Crystal; Symmetry; Case; Functional; Remark; Result
Ge-Te bond breaking by OH⁻(aq) in GeTe modeled as a GeH2(OH)-TeGeH3 cluster; -; with 3 extra water molecules treated explicitly, 1 mol L⁻¹ etchant, direct pathway involving no adduct; r2SCAN-D4/SMD//B3LYP-D4; this method missed its lab check; "Δ‡G at 25 °C (greatest increase from the reactants or any preceding local minimum) 41.9 kJ/mol; log10 of the Eyring rate constant per bond (s⁻¹) at 25 °C and 1 M etchant 5.5"
rock salt Al0.75Sc0.25N with In on 16.7% of the cation sites; -; stress-free, one quasi-random Al28Sc12In8N48 cell; r2SCAN+rVV10; this method missed its lab check; energy relative to the wurtzite phase 236.8 meV per formula unit
bare Mo(110); -; ordered monolayer of the sulfonic acid C8H18O3S (R-SO3H → RSO3* + ½ H2, R = octyl), 3.58 molecules per nm², 1 per cell; optB88-vdW on rev-vdW-DF2 geometries; not checked against measurements; reaction energy per molecule relative to the uncoated surface and gas-phase molecules (negative = favorable) -3.38 eV
amorphous SiO2 with 4.1 OH/nm²; -; "reaction O-[C5H13O2Si]* + Ru(EtCp)2 → O-Ru(EtCp)* + [C5H13O2Si]EtCp (Ru(EtCp)2 = bis(ethylcyclopentadienyl)ruthenium) at a full inhibitor layer of trimethoxy(propyl)silane (bound by Si(nPr)(OMe)3 + H* → SiC5H13O2* + CH4O; 2.8 per nm²), A = 1.45 nm², P = 10 Pa"; transition-state theory on r2SCAN+rVV10; "not checked against measurements; from a constrained structure, not a true saddle; one patch of a glass that a learned potential made; the slab has a lower form; with estimated vibrations"; "Arrhenius parameter Ea for the rate constant from the adsorbed state at 250 °C 5.75 eV; log10 of the prefactor of the reaction from the adsorbed state in s⁻¹ at 250 °C 11.1; log10 of the first-order rate constant for reaction of the adsorbed species, in s⁻¹, at 250 °C -44.3; log10 of the probability of reaction per gas-surface collision at 250 °C -57.2"
CH3C(CH)OH_ads → CH3C(C)OH_ads + H_ads step on the Ru/Si-terminated surface of CsCl-type RuSi(110); -; -; harmonic transition-state theory on rev-vdW-DF2; this method missed its lab check on barriers; "log10 kf(200 °C) in s⁻¹ 11.6; log10 kf(300 °C) in s⁻¹ 11.8; log10 kf(400 °C) in s⁻¹ 12.0; log10(k_rev/s⁻¹) at 300 °C, per site at unit coverages 9.5"
ZnInGaO4; R3m, no. 160; substitutional Ge impurity at the Ga site, ordered cell, defect charge +1, defect density 1e20 cm⁻³, scattering by free carriers not included; HSE06 (partly with r2SCAN force constants) + T-matrix and Boltzmann transport; "the same calculation in r2SCAN missed its lab check on dopants that give free carriers; the real, disordered material conducts heat much less well"; "mean rate of pure mass-difference scattering of phonons by defects at 0.5 THz 9.2e-06 ns⁻¹; mean rate of pure mass-difference scattering of phonons by defects at 1 THz 0.00015 ns⁻¹; mean rate of pure mass-difference scattering of phonons by defects at 1.5 THz 0.00077 ns⁻¹; mean rate of pure mass-difference scattering of phonons by defects at 2 THz 0.0024 ns⁻¹; mean rate of pure mass-difference scattering of phonons by defects at 3 THz 0.0041 ns⁻¹; mean rate of pure mass-difference scattering of phonons by defects at 4 THz 0.038 ns⁻¹"
B/P co-doped amorphous silica (3 B and 2 P per 14 Si, Si28B6P4O75 supercell); -; one NO molecule, lowest-energy interstitial site of one cell, centre 2.76 Å from the nearest pristine host atom, shortest contact with the host N···O 2.68 Å; PBE0-D3(BJ) on r2SCAN+rVV10 geometries; "not checked against measurements; the glass is a bond-switching model; the search can miss sites where the gas takes an electron or reacts"; solution energy (relative to the free gas, negative if bound) -0.24 eV
unsupported 6-cation-layer HfO2 (100) slab cleaved from the centrosymmetric orthorhombic Pbcn phase; -; lattice allowed to relax in the film plane, areas evaluated as cut, nothing adsorbed, axes of the 4.9 × 5.7 × 5.2 Å cell; HSE06 on r2SCAN+rVV10 geometries; "this method missed its lab check; the k-mesh can miss a band edge"; IP (bulk VBM, average of both sides) 9.07 eV
gaseous AlMe2(CF3); -; name: dimethyl(trifluoromethyl)aluminium; r2SCAN-D4//ωB97X-D3(BJ); not checked against measurements; "adiabatic electron affinity Eea 0.79 eV; vertical detachment energy of the anion 1.63 eV"
loss of one Br atom from adsorbed MoO2Br to the surface, forming MoO2* and Br*, on Si-terminated MoSi2(112) in the tetragonal phase; -; -; r2SCAN+rVV10//rev-vdW-DF2; "the same calculation in rev-vdW-DF2 missed its lab check; the surface itself rearranges"; forward barrier Ea,fwd, referenced to the adsorbed reactant 0.23 eV
HfO2, tetragonal, S.G. P42/nmc, cation sites 6.25% Mg and 12.5% Ta; -; unstressed, disorder represented by a single Hf26Ta4Mg2O64 quasirandom cell; r2SCAN+rVV10; the tetragonal cell is distorted, and is tetragonal only on average; "mean Z* of Ta 6.20 e; mean Z* of Hf 5.24 e; mean Z* of Mg 2.32 e; mean Z* of O -2.59 e"
the reaction HMe-amd* → Me-amd* + H* on Cu(111); -; HMe-amd: N,N'-dimethylacetamidine, Me-amd: N,N'-dimethylacetamidinate; rev-vdW-DF2; not checked against measurements; ΔrE for separately adsorbed species 0.02 eV
4H-SiC; P63mc; P on Si's site next to interstitial N, 4H polytype, charge +1, spin 1/2, on the quasi-cubic site of Si, about C1 symmetry, nucleus: Si with 1 N at 1.72 Å and 3 C at 1.84 to 1.91 Å, 2.53 Å from the atom with the most spin, mean of 2 alike; HSE; -; "Voronoi atomic spin population ρ 0.024 electrons; s-projected spin magnetization within the atom's PAW sphere 0.008 electrons; atomic p spin population ρp (PAW sphere) 0.011 electrons; Nd↑ − Nd↓ in the atom's PAW sphere 0.007 electrons"
HF adsorbed on fluorinated anatase TiO2(001), with 4.7 terminal F per nm²; -; non-dissociative adsorption, θ = 0.78 nm⁻²; r2SCAN+rVV10; "not checked against measurements; the real surface's reconstruction is left out"; adsorption energy, defined as E(adsorbate/surface) − E(surface) − E(free adsorbate) -0.65 eV
Σ11 (113)[1-10] symmetric tilt grain boundary in CsCl-type RhAl; -; -; PBEsol + Landauer transport; the same calculation in r2SCAN missed its lab check on pure metals' clean boundaries; "area-normalized resistance 2.18 fΩ m²; 1 − T̄ (T̄ = mean electron transmission probability) 49.5 %; conductance per area from the Landauer formula 0.2275 ×10¹⁵ S/m²"
reaction RuCp2* + H* → Ru(Cp)* + CpH* on Ru(10-15); -; -; r2SCAN+rVV10//rev-vdW-DF2; this method puts whole depositions too far uphill; ΔrE for separately adsorbed species -1.34 eV